DFT results

| Crystal | System | Method | Remark | Result |
|---|---|---|---|---|
| α-cristobalite SiO2(101) with 4.9 Q3 silanols (single Si-OH) per nm² | reaction Hf-O-H* + ZrCl4 → Hf-O-ZrCl3* + HCl (next cycle's ligand exchange; following O-H* + HfCl4 → O-HfCl3* + HCl and then O-HfCl3* + H2O → O-HfCl2(OH)* + HCl and then O-HfCl2(OH)* + H2O → O-HfCl(OH)2* + HCl and then O-HfCl(OH)2* + H2O → O-Hf(OH)3* + HCl; the grafted Hf is bonded to one O and one OH of the surface), 1.63 nm² cell | r2SCAN+rVV10 | - | TS distance between the H and Cl atoms that become bonded 1.33 Å; TS distance between the Zr and O atoms that become bonded 2.00 Å; R(O-H) in the transition-state geometry, bond broken 1.70 Å; R(Zr-Cl) in the transition-state geometry, bond broken 2.89 Å; lower bound on the imaginary frequency of the transition state 60 cm^-1 |
| amorphous InGaZnO4 (cooled at 270 K/ps) | In atom (bonded to 6 O; to 4 O without the defect; 3.00 Å from the defect) at interstitial H (charge +1; as a hydroxyl; nearest metals Zn at 2.4 Å, Zn at 2.6 Å, In at 2.7 Å, Ga at 3.0 Å and In at 3.0 Å) | LAK on r2SCAN geometries | such values missed their lab check, which had only other elements; a learned potential made the glass; includes a lasting rearrangement of the glass | ¹¹⁵In C_Q -235 MHz |